1. BaSr2RhO5 (Immm), (010) surface, t_film = 8.9 Å: HSE magnetic moment 0.11 μB/atom